Computed values

Q: What does PBEsol give for the In-Si pair (In_Ge–Si_Ge) in germanium (Ge) (at the experimental lattice parameters, charge state -1, C_3v symmetry)?
A: The ⟨d(Si–Ge)⟩ (defect Si, 3 neighbors, 64-site cell, 1 k-point) is 2.382 Å.